Task: estimate the r²SCAN molecular dynamics result for the recoil ejection of HfF from the surface of monoclinic-phase HfO₂ (-111), bare prior to replacing O with 2 F (1.5 per square nanometre) (outward-normal kick to the whole HfF group incl. shared ligands, 6 Hf-O and 1 F-Hf bonds to the surface, Hf 1.93 Å below the highest atom, 1.31 nm² cell, 0 K) (remark: not checked against measurements; it passes close to another atom; the threshold for a recoil of one of its atoms alone could be quite different).
Answer: threshold kick energy for the Hf to escape as HfF₂O₂ 24.7 eV

Q: What does r²SCAN molecular dynamics give for the recoil ejection of MoF6S2 from the surface of monolayer of MoS2, then modified (added F: 5.7 per nm²) (kick along the outward normal to the group MoF6S2 as a whole, which has 1 Mo-S bond to the surface and whose Mo lies 2.59 Å below the highest atom, 1.40 nm² cell at 0 K) (remark: not checked against measurements; the threshold for a recoil of one of its atoms alone could be quite different)?
A: The minimum recoil kinetic energy needed to escape the surface is 0.548 eV and the ratio of the recoil energy threshold to the removal energy with atoms held fixed is 0.68.